Calculated properties

| Crystal | Space group | Case | Method | Work function φ [eV] | experiment |
|---|---|---|---|---|---|
| VO$_2$(R) | - | (100) slab, t$_{film}$ = 9.2 Å | PBE | 5.75 | VO2 (P21/c): work function 4.81 eV |
| CoRh | - | thin (001)-oriented layer, ~8 Å slab cut parallel to {10-11} of the hexagonal parent structure, with Pt occupying the outermost Co sites | LDA | 5.48 | - |
| Ca3Hg2 | - | (100) film, about 8 Å thick, with Mg for the outermost Hg | PBEsol | 3.06 | - |
| Cr$_3$Te$_2$Se | P$\bar{6}$m2 | (11$\bar{2}$0) slab, t$_{film}$ = 5.7 Å | PBE | 4.12 | - |